formula & system & theory & remark & a-axis Born effective charge averaged over the Ca atoms [e] & ⟨Z*bb⟩ of Ca [e] & mean Born effective charge Z*cc of Ca [e] & a-axis Born effective charge averaged over the O atoms [e] & ⟨Z*bb⟩ of O [e] & mean Born effective charge Z*cc of O [e] \\
\hline
perovskite SrZrO3 with 1 Ca substituting for Zr and 1 O vacancy per 8 formula units & lowest-energy config. found, stress = 0, SG P1, pseudocubic a ≤ b ≤ c & PBEsol on r2SCAN+rVV10 geometries & not checked against measurements & 2.14 & 2.94 & 3.00 & -2.65 & -2.69 & -2.70 \\